First-principles data

- the gas-phase reaction TaCl3(NH2)2 → TaCl2(NH2)2 + Cl: a collision-limit estimate on ωB97M-V//PBE0-D3(BJ) (remark: not checked against measurements) log₁₀ of the upper-bound high-pressure-limit rate coefficient in s⁻¹ at 200 °C -25.2, log₁₀ of the upper-bound high-pressure-limit rate coefficient in s⁻¹ at 300 °C -17.8, log₁₀ of the upper-bound high-pressure-limit rate coefficient in s⁻¹ at 400 °C -12.6
- SiH4_ads + Cl_ads → SiH3_ads + HCl_ads over MnP-type RhSi(011) with Si termination (cell axes b < a < c): r2SCAN+rVV10//rev-vdW-DF2 (remark: not checked against measurements) ΔE of reaction with adsorbates at infinite separation 0.33 eV
- HCOOH on Si(100)-(2×1) with each dimer atom capped by a single H, coverage 0.85 per nm², reacted: CH3O2 (with H from the surface, on Si): rev-vdW-DF2//r2SCAN+rVV10 (remark: not checked against measurements; other products may be lower) adsorption energy of the reacted state relative to the gas-phase molecule (negative if exothermic) -1.01 eV
- β-Ga2O3 (C2/m) with 4.17% Ge occupancy of the Ga sublattice (N_Ge = 1.6×10²¹ cm⁻³), neutral impurity under periodic boundary conditions, site surrounded by 4 O, site-symmetry group m (Cs), cell held at the undoped r2SCAN lattice, without spin-orbit coupling: LAK on r2SCAN geometries (remark: not checked against measurements; another form is close in energy, and other methods may prefer it) Fermi energy EF above the conduction-band minimum (CBM) 1.320 eV